1. Co4RhAl5 (space group P4/mmm, No. 123): PBEsol (remark: doubtful) density of electronic states g(E) within roughly 0.2 eV on either side of the Fermi level 0.457 states/eV per atom
2. Mg4Hg4TeSSe6 (space group Cm, No. 8): r2SCAN calculated E_g 0.28 eV
3. SrB2O4 (space group Cccm, No. 66), in the unit cell of CaB2O4: HSE06 calculated E_g 7.62 eV
4. LiInGeS4 (space group I-4, No. 82): GAM volume per atom 25.1 Å3/atom
5. MgP2O6 (space group P-31m, No. 162): vdW-DF2 compression modulus 160 GPa
6. TaIr3Ga2 (space group P4/mmm, No. 123), under 5 GPa pressure: HSE06 elastic tensor component C33 452.2 GPa, elastic tensor component C44 143.1 GPa, Hill-averaged Poisson ratio 0.305, longitudinal wave speed c_L in a polycrystal 5.197 km s⁻¹, polycrystalline shear wave velocity 2.751 km s⁻¹, θ_D from elastic constants 378.8 K
7. NaLaIn2Cl6 (space group R3, No. 146): PBEsol Hill-averaged shear modulus G_H 4.70 GPa, Young's modulus E in the Hill approximation 12.85 GPa, elastic tensor component C11 27.96 GPa, elastic tensor component C12 20.27 GPa, elastic tensor component C13 12.11 GPa
8. Hg3Zn2CdS3Se3 (space group Cm, No. 8): PBEsol formation energy -0.41 eV/atom
9. Hf3SSeTe4 (space group P3m1, No. 156), under 2 GPa pressure: r2SCAN density of electronic states g(E) within roughly 0.2 eV on either side of the Fermi level 0.171 states/eV per atom
10. W2RuPt2Si4 (space group P3m1): HSE06 volume per atom 16.3 Å3/atom
11. Mn3Sn2 (space group Pnma, No. 62), (001) plane strained biaxially by -1.5%: PBEsol volume per atom 15.5 Å3/atom
12. Rb2CrCl2Br2 (space group I4/mmm, No. 139): r2SCAN net magnetic moment μ 0.57 μB/atom